InB3N2P2 (space group Pmm2), +3% biaxial strain in the (010) plane, other dimensions held by HSE => strong-absorption onset (α = 10 μm⁻¹) 1.256 eV, reflectivity R(λ = 589 nm) 32.77 %, n at 589 nm 3.091, imaginary refractive index (589 nm) 1.286, n at 193 nm 2.275, imaginary refractive index (193 nm) 0.652
Ru2BiO6 (space group P-31m), +1% biaxial strain in the (0001) plane by OFR2 => average volume per atom 12.5 Å³/atom
Ge3SbO4F3 (space group P1) by GGA-PBEsol => theoretical density 4.183 g/cm3, mean distance to the closest neighbouring atom 1.928 Å, a 3.992 Å, b 6.826 Å, c-axis lattice parameter 7.673 Å, mean bond length between the Sb site and its 4 nearest neighbours 1.955 Å
Cs2ZnSi (space group Cmcm) by BEEF-vdW => harmonic mean of the directional hole effective masses 0.689 mₑ